formula, symmetry, theory, result
Ti7V6, #166, r2SCAN, product of resistivity and electron mean free path along the least favourable axis 32.7 ×10⁻¹⁶ Ω m²; transport spin polarisation 23 %
SrPd2InGe, #129, r2SCAN, "abs. cross section per particle volume (small sphere in water, 400–700 nm) 36 μm²/μm³; abs. cross section per particle volume (small sphere in water, 700–1350 nm) 4.7 μm²/μm³"
CrAu8Zn2, C2/m, r2SCAN, mean Bader charge on chromium atoms 1.02 e; mean Bader charge on gold atoms -0.30 e; mean Bader charge on zinc atoms 0.68 e
MgGa5, C2/m, r2SCAN, "4s orbital population per Ga atom (occupied states) 1.2; gallium 4s band centre (filled states only, Fermi level at zero) -5.66 eV; 4p orbital population per Ga atom (occupied states) 2.0; gallium 4p band centre (filled states only, Fermi level at zero) -3.95 eV"